Calculated properties

(100)-oriented CaC2-type BaO$_2$ surface, 15.1 Å slab by HSE12 -> computed minimum direct energy gap 3.625 eV
Mg$_3$VO$_4$ in P2/c, neutral Li in an interstitial position (Li$_{\mathrm{i}}$), supercell size: 32 atoms by r2SCAN meta-GGA (remark: doubtful) -> total magnetic moment per cell 0.133 Bohr magnetons, maximum spin magnetic moment on a single atom 2.449 Bohr magnetons
Ti$_4$WGe$_3$ in C2/c by r²SCAN+SOC -> DOS near E$_F$ (about ±0.4 eV) 0.673 states/eV per atom
Mg$_3$Y$_3$RhAgZn in P$\bar{6}$ by DFT (PBEsol) -> computed E$_{gap}$ 0.00 eV
Ag$_8$Sn in I4/mmm by PET-OMAD-S (machine-learned potential) -> bulk modulus 105 GPa
FePd$_2$Ni$_5$ in Pbam, Au atom occupying a Fe lattice site (Au$_{\mathrm{Fe}}$), site fraction 1/4 by DFT (PBEsol) -> DOS near E$_F$ (about ±0.4 eV) 1.246 states/eV per atom, spin polarisation near the Fermi level -55.87 %, total magnetic moment per cell 24.22 Bohr magnetons, maximum spin magnetic moment on a single atom 2.974 Bohr magnetons
Tl$_4$Cr$_2$F$_2$I$_5$Cl in C2/m by DFT (PBEsol) -> mean atomic volume 28.5 Å³ per atom
Ru$_3$NiAl$_4$ in Pmmm, Ag atom occupying a Ni lattice site (Ag$_{\mathrm{Ni}}$), site fraction 1/4 by r2SCAN meta-GGA -> DOS near E$_F$ (about ±0.4 eV) 0.439 states/eV per atom